When tetrakis(dimethylamido)hafnium adsorbed on amorphous Si3N4 with 4.3 NH2 and 4.3 NH per nm² (1.16 nm² cell) is calculated with r2SCAN+rVV10 (remark: one patch of a glass that a learned potential made; the adsorbed molecule has a nearly broken bond; the slab has a lower form), the shortest N–Si distance between the molecule and the surface (N in the molecule, Si in the surface) is 1.94 angstrom, the shortest Hf–N distance between the molecule and the surface (Hf in the molecule, N in the surface) is 2.43 angstrom, the max. Δd/d0 of the molecule's Hf-N bonds on adsorption is 20 % and the adsorbate net charge from Bader analysis is -0.08 e.